MoC [P-6m2], dissolved K, rich limits set by the pure elements or spontaneous vacancies, ignoring other compounds by optB86b-vdW on r2SCAN geometries (remark: the same calculation in r2SCAN missed its lab check; this route is in doubt) -> equilibrium activation energy of diffusion by Mo vacancies, from its most stable site (Mo-rich) 7.58 eV, equilibrium activation energy of diffusion by Mo vacancies, from its most stable site (C-rich) 7.13 eV